Crystal & Method & Minimum bond length from adsorbed-species carbon to surface molybdenum [Å] & Minimum bond length from adsorbed-species oxygen to surface molybdenum [Å] & d$_{max}$(C-C) within the adsorbate [Å] & C–O bond distance in the adsorbate [Å] \\
\hline
CCHCHCCCHO on Mo(111) & rev-vdW-DF2 & 2.05 & 2.13 & 1.46 & 1.42 \\